DFT results

- magnesium boron nitride (Mg3BN3) in #167: r²SCAN magnetic moment per atom 0.0 μB/atom
- copper uranate (CuUO4) in #14: r²SCAN magnetic moment per atom 0.0 μB/atom
- Tl2MgSnTe4 in #121: HSE06 magnetic moment per atom 0.0 μB/atom
- iron dititanate (FeTi2O5) in #1: r2SCAN+U magnetic moment per atom 0.0 μB/atom
- Hg3O2I in #12: r2SCAN+D4 magnetic moment per atom 0.0 μB/atom
- MnSnS3 in #161: r²SCAN magnetic moment per atom 0.0 μB/atom
- LiYTe2 in P21/m: PBE magnetic moment per atom 0.0 μB/atom
- MnBe in Pm-3m: PBE magnetic moment per atom 1.2 μB/atom
- Ac3Cu3Sb4 in #220: r2SCAN+rVV10 magnetic moment per atom 0.0 μB/atom
- Cs2BiClF4 in Amm2: r²SCAN magnetic moment per atom 0.0 μB/atom
- CrVO3 in P2/c: r2SCAN+U magnetic moment per atom 0.0 μB/atom
- MgMnF4 in #109: r2SCAN+U magnetic moment per atom 0.0 μB/atom
- La5Au6In7 in Amm2: r²SCAN magnetic moment per atom 0.0 μB/atom
- Cs3CoI5 in #140: PBE magnetic moment per atom 0.0 μB/atom
- CoNi5 in #189: r²SCAN magnetic moment per atom 0.9 μB/atom
- Co2CrI6 in Pnnm: r2SCAN+U+rVV10 magnetic moment per atom 0.0 μB/atom
- ordered Cs0.5Rb0.5NiF3 in #225: HSE06 magnetic moment per atom 0.0 μB/atom
- wolframite-type indium vanadate: r²SCAN magnetic moment per atom 0.0 μB/atom
- BaAu2ThO4 in C2/m: HSE06 magnetic moment per atom 0.0 μB/atom
- CsLuPoTe in #24: HSEsol magnetic moment per atom 0.0 μB/atom
- KPt4B4 in #87: PBE magnetic moment per atom 0.0 μB/atom
- LuHfTaO6 in #8: r2SCANh magnetic moment per atom 0.0 μB/atom
- Cs2HgSnSe4 in #121: r2SCAN+rVV10 magnetic moment per atom 0.0 μB/atom
- Dy3Mg6Ge5 in #166: r²SCAN (remark: 4f moments left out) magnetic moment per atom 0.0 μB/atom
- titanium trichloride (TiCl3) in #155: PBE magnetic moment per atom 0.2 μB/atom
- CsSb3O4Cl2 in #1: r2SCANh magnetic moment per atom 0.0 μB/atom
- famatinite Cu3SbS4 in I-42m: r2SCAN+rVV10 magnetic moment per atom 0.0 μB/atom
- ZnNi4O5 in #12: r2SCAN+U magnetic moment per atom 0.0 μB/atom
- TiV2H6 in Immm: r²SCAN magnetic moment per atom 0.0 μB/atom
- Mn3Ga4Si3N10 in #1: r²SCAN magnetic moment per atom 0.0 μB/atom
- Na5CoO4F2 in C2/c: r²SCAN magnetic moment per atom 0.0 μB/atom
- KBiO2 in P3121: r²SCAN magnetic moment per atom 0.0 μB/atom